Computed values

Formula	Symmetry	Functional	Remark	Result
ZnHg₂MgTe₄	Pmm2, #25	HSE06 hybrid DFT	-	crystal density 6.251 g/cm³; average nearest-neighbor distance 2.739 angstrom; a-axis lattice constant 4.548 angstrom; cell parameter along the b axis 9.125 angstrom; lattice constant c 6.410 angstrom; mean Hg-site bond distance (CN = 4) 2.834 angstrom
In₇N₃Sb₂As₂	P1, #1	r2SCAN meta-GGA	-	crystal density 6.303 g/cm³; average nearest-neighbor distance 2.372 angstrom; a-axis lattice constant 6.976 angstrom; cell parameter along the b axis 6.990 angstrom; lattice constant c 7.014 angstrom; In-site bond distance averaged over the first neighbor shell 2.336 angstrom
CuSrSe₂	Cmcm, #63	r2SCAN meta-GGA	-	crystal density 4.878 g/cm³; average nearest-neighbor distance 2.542 angstrom; a-axis lattice constant 4.300 angstrom; cell parameter along the b axis 20.36 angstrom; lattice constant c 4.806 angstrom; Se-site bond distance averaged over the first neighbor shell 2.390 angstrom
UPt4Cd	F-43m	DFT (PBEsol)	not the ground state	crystal density 17.81 g/cm³; average nearest-neighbor distance 2.796 angstrom; a-axis lattice constant 7.499 angstrom; mean Cd-site bond distance (CN = 16) 3.143 angstrom
AlV₂O₆	C2/m, #12	r2SCAN meta-GGA	-	crystal density 3.447 g/cm³; average nearest-neighbor distance 1.736 angstrom; a-axis lattice constant 10.11 angstrom; cell parameter along the b axis 3.013 angstrom; lattice constant c 7.663 angstrom; lattice angle β of the conventional cell 111.9 degrees
CoZrLiSi	P4/nmm, #129	r2SCAN meta-GGA	-	crystal density 5.665 g/cm³; average nearest-neighbor distance 2.576 angstrom
Al₄CuNb₅	P4/mmm, #123	r2SCAN meta-GGA	-	crystal density 6.490 g/cm³; average nearest-neighbor distance 2.794 angstrom; a-axis lattice constant 2.809 angstrom; lattice constant c 20.62 angstrom; mean Nb-site bond distance (CN = 12) 2.846 angstrom
K4SnPb3Br12	I4/m	HSE06 hybrid DFT	-	crystal density 3.996 g/cm³; average nearest-neighbor distance 3.079 angstrom; a-axis lattice constant 11.41 angstrom; lattice constant c 11.85 angstrom; mean K-site bond distance (CN = 8) 3.784 angstrom